Simulation summary

At the r²SCAN level, PtPdLa2Mg4 [Amm2] shows a ΔE_f of -0.65 eV atom⁻¹.

At the PBEsol level, Na2CdSiSe4 [I-42m] shows a ΔE_f of -0.77 eV atom⁻¹.

According to HSE06, Ga3Ni9B2C [P-3m1] has a ΔE_f of -0.17 eV atom⁻¹.

According to LDA, MgGe2I6 [C2/m] (remark: doubtful: it includes the strain energy of another functional's geometry) has a ΔE_f of -0.93 eV atom⁻¹.

According to r²SCAN, AlPd3Ni3Ti5 [Imm2] has a ΔE_f of -0.48 eV atom⁻¹.

At the LDA level, InAgMg2S4 [I-42m] (remark: doubtful: it includes the strain energy of another functional's geometry) shows a ΔE_f of -1.06 eV atom⁻¹.

According to MS-B86bl, Ga2NiCuZr8 [P422] has a ΔE_f of -0.35 eV atom⁻¹.

At the PET-OMat-S (machine-learned potential) level, PdLa2As [Cmcm] shows a ΔE_f of -1.15 eV atom⁻¹.